Simulation summary

formula; space group; case; functional; result
ScNbCoRu; P4mm, #99; recoil-free γ-ray resonance absorption by ruthenium-99; DFT (r2SCAN); "isomer shift against Ru metal (Ru) 0.03 mm/s; quadrupole coupling (Ru) 0.07 mm/s; field gradient Vzz (Ru) 0.90 ×10²¹ V/m²; field gradient's asymmetry (Ru) 0.00"
potassium hexanitroruthenate(II); R-3, #148; recoil-free γ-ray resonance absorption by ruthenium-99; DFT (r2SCAN); "isomer shift against Ru metal (Ru) -0.36 mm/s; quadrupole coupling (Ru) 0.04 mm/s; field gradient Vzz (Ru) 0.47 ×10²¹ V/m²; field gradient's asymmetry (Ru) 0.00"
Ta2RuAu; I4/mmm, #139; recoil-free γ-ray resonance absorption by ruthenium-99; DFT (r2SCAN); "isomer shift against Ru metal (Ru) -0.15 mm/s; quadrupole coupling (Ru) -0.39 mm/s; field gradient Vzz (Ru) -5.02 ×10²¹ V/m²; field gradient's asymmetry (Ru) 0.00"
MgRu4Sn3; I4/mmm, #139; recoil-free γ-ray resonance absorption by ruthenium-99; DFT (r2SCAN); "isomer shift against Ru metal (Ru) -0.72 mm/s; quadrupole coupling (Ru) 0.14 mm/s; field gradient Vzz (Ru) 1.76 ×10²¹ V/m²; field gradient's asymmetry (Ru) 0.64"
ScRu2Ga; P4/mmm, #123; recoil-free γ-ray resonance absorption by ruthenium-99; DFT (r2SCAN); "isomer shift against Ru metal (Ru) -0.40 mm/s; quadrupole coupling (Ru) -0.30 mm/s; field gradient Vzz (Ru) -3.87 ×10²¹ V/m²; field gradient's asymmetry (Ru) 0.02"
YNiRu2C; P4/mmm, #123; recoil-free γ-ray resonance absorption by ruthenium-99; DFT (r2SCAN); "isomer shift against Ru metal (Ru) -0.35 mm/s; quadrupole coupling (Ru) 0.58 mm/s; field gradient Vzz (Ru) 7.48 ×10²¹ V/m²; field gradient's asymmetry (Ru) 0.42"
AuRuTe4; P2/m, #10; recoil-free γ-ray resonance absorption by ruthenium-99; r2SCAN+rVV10; "isomer shift against Ru metal (Ru) -0.55 mm/s; quadrupole coupling (Ru) 0.26 mm/s; field gradient Vzz (Ru) 3.39 ×10²¹ V/m²; field gradient's asymmetry (Ru) 0.74"
WFe4Ru; F-43m; 99Ru Mössbauer spectrum; DFT (r2SCAN); "isomer shift against Ru metal (Ru) -0.17 mm/s; quadrupole coupling (Ru) 0.00 mm/s"
LaRu2C2; Fddd, #70; recoil-free γ-ray resonance absorption by ruthenium-99; DFT (r2SCAN); "isomer shift against Ru metal (Ru) -0.15 mm/s; quadrupole coupling (Ru) -0.36 mm/s; field gradient Vzz (Ru) -4.63 ×10²¹ V/m²; field gradient's asymmetry (Ru) 0.70"
CaRu2B2; I4/mmm, #139; recoil-free γ-ray resonance absorption by ruthenium-99; DFT (r2SCAN); "isomer shift against Ru metal (Ru) -0.09 mm/s; quadrupole coupling (Ru) 1.31 mm/s; field gradient Vzz (Ru) 16.9 ×10²¹ V/m²; field gradient's asymmetry (Ru) 0.00"
V3RuRh2; Cmmm, #65; recoil-free γ-ray resonance absorption by ruthenium-99; DFT (r2SCAN); "isomer shift against Ru metal (Ru) 0.14 mm/s; quadrupole coupling (Ru) 0.40 mm/s; field gradient Vzz (Ru) 5.20 ×10²¹ V/m²; field gradient's asymmetry (Ru) 0.07"
Sc4RuZnGa2; R-3m, #166; recoil-free γ-ray resonance absorption by ruthenium-99; DFT (r2SCAN); "isomer shift against Ru metal (Ru) 0.01 mm/s; quadrupole coupling (Ru) 0.13 mm/s; field gradient Vzz (Ru) 1.71 ×10²¹ V/m²; field gradient's asymmetry (Ru) 0.00"
MnCoRuAl; F-43m, #216; recoil-free γ-ray resonance absorption by ruthenium-99; DFT (r2SCAN); "isomer shift against Ru metal (Ru) -0.15 mm/s; quadrupole coupling (Ru) -0.18 mm/s; field gradient Vzz (Ru) -2.39 ×10²¹ V/m²; field gradient's asymmetry (Ru) 0.00"
MgRuF6; P-31c, #163; recoil-free γ-ray resonance absorption by ruthenium-99; DFT (r2SCAN); "isomer shift against Ru metal (Ru) -0.34 mm/s; quadrupole coupling (Ru) 1.95 mm/s; field gradient Vzz (Ru) 25.1 ×10²¹ V/m²; field gradient's asymmetry (Ru) 0.05"
V5Ru2Rh; I4/mmm, #139; recoil-free γ-ray resonance absorption by ruthenium-99; DFT (r2SCAN); "isomer shift against Ru metal (Ru) 0.15 mm/s; quadrupole coupling (Ru) -0.68 mm/s; field gradient Vzz (Ru) -8.73 ×10²¹ V/m²; field gradient's asymmetry (Ru) 0.45"
VRuRhZn; F-43m, #216; recoil-free γ-ray resonance absorption by ruthenium-99; DFT (r2SCAN); "isomer shift against Ru metal (Ru) -0.27 mm/s; quadrupole coupling (Ru) 0.00 mm/s"
CaRhRuO6; P-31c, #163; recoil-free γ-ray resonance absorption by ruthenium-99; DFT (r2SCAN); "isomer shift against Ru metal (Ru) 0.19 mm/s; quadrupole coupling (Ru) 0.08 mm/s; field gradient Vzz (Ru) 1.08 ×10²¹ V/m²; field gradient's asymmetry (Ru) 0.00"
La2RuPt3Ga4; P-4m2; 99Ru Mössbauer spectrum; DFT (r2SCAN); "isomer shift against Ru metal (Ru) -0.43 mm/s; quadrupole coupling (Ru) 0.42 mm/s; field gradient Vzz (Ru) 5.44 ×10²¹ V/m²; field gradient's asymmetry (Ru) 0.00"
Y3RuAl3Sn2; P-62m, #189; recoil-free γ-ray resonance absorption by ruthenium-99; DFT (r2SCAN); "isomer shift against Ru metal (Ru) -0.22 mm/s; quadrupole coupling (Ru) 0.01 mm/s; field gradient Vzz (Ru) 0.084 ×10²¹ V/m²; field gradient's asymmetry (Ru) 0.00"
HfRuC; P-62m, #189; recoil-free γ-ray resonance absorption by ruthenium-99; DFT (r2SCAN); "isomer shift against Ru metal (Ru) -0.31 mm/s; quadrupole coupling (Ru) 0.06 mm/s; field gradient Vzz (Ru) 0.75 ×10²¹ V/m²; field gradient's asymmetry (Ru) 0.64"
Y2Fe3Ru; P63/mmc; 99Ru Mössbauer spectrum; DFT (r2SCAN); "isomer shift against Ru metal (Ru) 0.04 mm/s; quadrupole coupling (Ru) -0.47 mm/s; field gradient Vzz (Ru) -6.03 ×10²¹ V/m²; field gradient's asymmetry (Ru) 0.00"
Zr3RuS6; R-3, #148; recoil-free γ-ray resonance absorption by ruthenium-99; DFT (r2SCAN); "isomer shift against Ru metal (Ru) -0.73 mm/s; quadrupole coupling (Ru) 0.16 mm/s; field gradient Vzz (Ru) 2.04 ×10²¹ V/m²; field gradient's asymmetry (Ru) 0.00"
Fe2RuGe; F-43m, #216; recoil-free γ-ray resonance absorption by ruthenium-99; DFT (r2SCAN); "isomer shift against Ru metal (Ru) -0.38 mm/s; quadrupole coupling (Ru) 0.00 mm/s"
Cr3RuN; Pm-3m; 99Ru Mössbauer spectrum; DFT (r2SCAN); "isomer shift against Ru metal (Ru) -0.13 mm/s; quadrupole coupling (Ru) -0.06 mm/s; field gradient Vzz (Ru) -0.78 ×10²¹ V/m²; field gradient's asymmetry (Ru) 0.00"